{"formula": "rutile TiO2", "sg": "P42/mnm, no. 136", "case": "(001) surface plane, 7.4 Å thick film", "xc": "DFT (PBEsol)", "electron affinity [eV]": 4.1, "measured": "TiO2 (rutile, P42/mnm): electron affinity 3.9 eV (approximate)"}
{"formula": "MgO", "case": "(001) surface plane, 4.2 Å thick film", "xc": "r2SCAN meta-GGA", "electron affinity [eV]": 1.5, "measured": "MgO (Fm-3m): electron affinity 1 eV"}
{"formula": "Zn2SSe", "sg": "P63mc, no. 186", "case": "(10-10) surface plane, 10.3 Å thick film", "xc": "PBE+D3", "electron affinity [eV]": 4.2}
{"formula": "CsI3", "sg": "Pnma", "case": "(010) surface, 17.0 Å film", "xc": "SCAN", "electron affinity [eV]": 3.8}
{"formula": "TiS3", "case": "sheet", "xc": "HSE06 hybrid DFT", "electron affinity [eV]": 4.7}
{"formula": "Ga2GeSiO7", "sg": "Cm, no. 8", "case": "(010) surface plane, 8.1 Å thick film", "xc": "HSE06@PBE", "electron affinity [eV]": 5.2}
{"formula": "CsCNS", "sg": "Pnma, no. 62", "case": "(100) surface plane, 7.9 Å thick film", "xc": "rev-vdW-DF2", "electron affinity [eV]": 1.6}
{"formula": "Zn3MgO4", "sg": "Cm, no. 8", "case": "(010) surface plane, 6.5 Å thick film", "xc": "PBE0@PBE", "electron affinity [eV]": 3.5}